DFT results

Compound & Space group & Theory & Remark & Mixing enthalpy with respect to Imma CaHg$_2$ and Imma SrHg$_2$ [meV/atom] \\
\hline
SrCaHg$_4$ intermetallic & Cm, monoclinic & hybrid DFT (HSE06) & doubtful: the reference from which the result counts may be unsound & 9.341 \\
Sr$_3$CaHg$_8$ intermetallic & Cm, monoclinic & DFT-PBEsol & doubtful: the reference from which the result counts may be unsound & 6.288 \\